- (1 1 0) β-NaFeO2-type cadmium germanium nitride surface, CdN termination above Cd: DFT (r2SCAN) surface energy 1.88 J/m2
- hafnium titanate (HfTiO4) (space group P2/c), (1 0 -1) face, O termination above HfTiO2: DFT (r2SCAN) surface energy 1.61 J/m2
- UCu2Ge2 (space group I4/mmm), (101) surface, ending in half a plane of U over Cu: DFT (r2SCAN) surface energy 1.49 J/m2
- (1 0 0) YSc3O surface (space group P21/c), Y termination above Sc: DFT (r2SCAN) surface energy 1.22 J/m2
- Al2S3 (space group I41/amd), (110) surface, ending in half a plane of Al over Al3S6: DFT (r2SCAN) surface energy 0.36 J/m2
- (0 1 0) clinopyroxene zinc metasilicate surface (space group C2/c), Zn (out of ZnO2) termination above 2 O (out of ZnO2) and Zn: DFT (r2SCAN) surface energy 0.83 J/m2
- (0 0 1) stannite-type Cu2FeGeSe4 surface, half a plane of Cu termination above 2 Se: DFT (r2SCAN) surface energy 0.38 J/m2
- (1 1 0) In2MoO6 surface (space group P42/mnm), O termination above 2 O: DFT (r2SCAN) surface energy 0.79 J/m2
- calcium hydroxychloride (Ca(OH)Cl) (space group P63mc), (10-10) face, half a plane of O2H2 termination above CaCl: DFT (r2SCAN) surface energy 0.46 J/m2
- (10-11) CaPd5 surface (space group P6/mmm), half a plane of Pd termination above Pd and CaPd2: DFT (r2SCAN) surface energy 1.49 J/m2
- Y4Co4Ga (space group C2/m), (010) surface, ending in Y4Co4Ga over Y4Co4Ga: DFT (r2SCAN) surface energy 1.43 J/m2
- (1 1 1) Ba2ZrTaO6 surface (space group Fm-3m), half a plane of Zr termination above BaO3: DFT (r2SCAN) surface energy 1.50 J/m2
- (1 0 0) Rh3Si4 surface (space group Pnma), Rh termination above Si: DFT (r2SCAN) surface energy 1.79 J/m2
- (10-10) Tb6FeBi2 surface (space group P-62m), Tb termination above Bi and Tb: r2SCAN+rVV10 surface energy 1.04 J/m2
- TiMoCu (space group P4/nmm), (100) surface, ending in TiMoCu over TiMoCu: DFT (r2SCAN) surface energy 2.77 J/m2
- (1 1 1) rock-salt chromium nitride surface, half a plane of N termination above Cr: DFT (r2SCAN) surface energy 3.48 J/m2